{"formula": "rutile SnO2", "sg": "P42/mnm", "xc": "rSCAN", "remark": "doubtful: it includes the strain energy of another functional's geometry", "ΔE relative to C2221 [meV atom⁻¹]": -479.0}
{"formula": "high quartz (SiO2)", "xc": "PBEsol+D3", "remark": "doubtful: it includes the strain energy of another functional's geometry", "ΔE relative to C2221 [meV atom⁻¹]": -1.77}